| compound | space group | case | functional | remark | result |
|---|---|---|---|---|---|
| HgPb2Sn3Te5Se | Cm | - | PET-MAD-S 1.6 (machine-learned potential) | - | B0 36 GPa |
| Zr2VAl3 | No. 166 | NSP calculation | GGA-PBEsol | - | lattice parameter a 5.279 angstrom; lattice parameter c 12.87 angstrom; D_calc 5.042 g/cm^3; mean distance to the closest neighbouring atom 2.768 angstrom |
| MgBeMn4Se6 | No. 156 | - | HSE06 | - | net magnetization 1.67 μB/atom |
| NaBiSn2O6 | No. 12 | - | GGA-PBEsol | - | ΔHf -1.46 eV per atom |
| In2GaP3 | No. 71 | lattice parameters set to In2GaAs3 values | HSE06 | - | theoretical energy gap 0.00 eV |
| Au3Bi3Te5Se | No. 8 | - | PET-OMAD-S (machine-learned potential) | doubtful: the cells may differ in a second way, such as a distortion that only some of them made, so their differences needn't come from the stated change | G_VRH 10.15 GPa; VRH Young's modulus 27.73 GPa |
| LuFeSi | No. 62 | - | LDA | - | DOS within ~0.4 eV of EF 1.010 states/eV per atom |
| Pd4Cd5 | No. 12 | - | PET-MAD-S 1.6 (machine-learned potential) | - | ΔHf -0.37 eV per atom |